Calculated properties

With r²SCAN, we obtain for Al₁₀Rh₂Sr (space group Cmcm) a mean interband ε″ (800–2500 nm) of 42.
Calculations on Ba3Ge2Si2 (space group C2/m) with r²SCAN yield a mean interband ε″ (800–2500 nm) of 19.
Calculations on V4WCr3 (space group Pmmm) with r²SCAN yield a mean interband ε″ (800–2500 nm) of 29.
With r²SCAN, we obtain for AuCu₉Pd₂ (space group P4/mmm) a mean interband ε″ (800–2500 nm) of 34.
With r²SCAN, we obtain for CaIrGa3Al (space group Pmma) a mean interband ε″ (800–2500 nm) of 18.
With r²SCAN, we obtain for V12RuSi3 (space group Pmmm) a mean interband ε″ (800–2500 nm) of 68.
Calculations on Ga₂Ir₂Si (space group P3̄m1) with r²SCAN yield a mean interband ε″ (800–2500 nm) of 16.
Calculations on Ge₄MgRh (space group I4/mcm) with r²SCAN yield a mean interband ε″ (800–2500 nm) of 37.
With r²SCAN, we obtain for Ba2Sr3Al5Sn (space group P-6m2) a mean interband ε″ (800–2500 nm) of 27.
Calculations on Ir₅MnRh₂ (space group I4/mmm) with r²SCAN yield a mean interband ε″ (800–2500 nm) of 97.
Calculations on AlHfRuSc (space group P4mm) with r²SCAN yield a mean interband ε″ (800–2500 nm) of 27.
With r²SCAN, we obtain for Al₃Ir₂Rh (space group P4/mmm) a mean interband ε″ (800–2500 nm) of 24.
With r2SCAN+rVV10, we obtain for SbSe₂TeY₄ (space group P2/m) a mean interband ε″ (800–2500 nm) of 17.
With r²SCAN, we obtain for Ca₃Ge₃In₂ (space group Cmcm) a mean interband ε″ (800–2500 nm) of 25.
Calculations on La3Ir2Ge4 (space group C2/m) with r²SCAN yield a mean interband ε″ (800–2500 nm) of 28.
With r²SCAN, we obtain for BTa₄Te₅ (space group C2/m) a mean interband ε″ (800–2500 nm) of 17.